Calculated properties

r2SCAN+rVV10 predicts that wurtzite Al<sub>0.75</sub>Sc<sub>0.25</sub>N co-doped with Mg (4.17% of cation sites) and Hf (4.17% of cation sites) (fully relaxed, single Al<sub>32</sub>Sc<sub>12</sub>Hf<sub>2</sub>Mg<sub>2</sub>N<sub>48</sub> SQS) has a cell volume divided by the number of cation sites of 22.95 Å3, a c/a ratio of 1.538 and a mean internal coordinate u of 0.3936.

r2SCAN+rVV10 predicts that one zirconium atom on free-standing monolayer 1H-WS<sub>2</sub> with one tungsten vacancy (adatom at its binding site) has an atoms-in-molecules (AIM) charge on Zr of 1.91 e, a Hirshfeld spin moment of Zr of 0.00 Bohr magnetons, a total magnetic moment of 0 Bohr magnetons, a r<sub>min</sub>(Zr–S) of 2.51 Å and a r<sub>min</sub>(Zr–W) of 3.21 Å.

HSE06 hybrid DFT predicts that Mn on Cd's site in Mg3CdTe4 in P-43m (an ordered alloy) (remark: this method missed its lab check) has an only stable charge state of 0.00 e.

r2SCAN on r2SCAN+rVV10 geometries gives a surface O atom (bonded to H and 2 Al, and to In of the adsorbate; donating 2 H bonds to O; 0.1 Å above the adsorbate-free surface's top heavy atom) beside intact adsorbed InEt3 on hydroxyl-terminated α-Al<sub>2</sub>O<sub>3</sub>(0001) at a bridging OH coverage of 15.3 nm⁻² (at a coverage of 0.73/nm²) a Bader charge on O in the ground state of -1.49 e and an atoms-in-molecules (AIM) charge on O with the core vacancy present and its charge counted of -0.99 e.

r2SCAN meta-GGA gives Cl at the Rh(111)/TiN(111) coincidence interface with Ti-terminated TiN (one solute per 1.00 nm² of interface, lattice-matched at 16:13 surface cells with a 13.9° twist, mismatch strain of -0.4% and -0.4% taken up by TiN) (remark: not checked against measurements; an idealized interface, with no sites tried inside the TiN; the conductor would break within itself first) a ΔE<sub>seg</sub>^s, bulk Rh substitutional site → Rh fracture surface (negative if segregation is favored) of -4.99 eV.

DFT-LDA predicts that wurtzite AlN co-doped with Ga (12.5% of cation sites) and Gd (12.5% of cation sites) (fully relaxed, single Al<sub>36</sub>Ga<sub>6</sub>Gd<sub>6</sub>N<sub>48</sub> SQS) (remark: not checked against measurements) has an a of 3.183 Å and a unit-cell parameter c of 5.072 Å.

harmonic transition-state theory on rev-vdW-DF2 predicts that the reaction Rh(CH3CH(CH2)CH3)F5* → Rh(CH3C(CH2)CH3)F5* + H* on Al/Rh-terminated RhAl(110) (remark: this method missed its lab check on barriers; only an estimate, as no saddle converged; a reactant or product has no intact minimum) has a common logarithm of the rate constant of the back reaction in s⁻¹ per site, at 300 °C and unit coverages of 3.4.

PBEsol on r2SCAN geometries predicts that dissolved Mo in TaC in Fm-3m (rich limits set by the pure elements or spontaneous vacancies, ignoring other compounds) (remark: the same calculation in r2SCAN missed its lab check; this route is in doubt) has an equilibrium activation energy Q for diffusion via Ta vacancies in the Ta-rich limit, measured from its lowest-energy site of 8.41 eV and an activation energy for Ta-vacancy-mediated diffusion at equilibrium under C-rich conditions, referenced to the most stable site of 7.98 eV.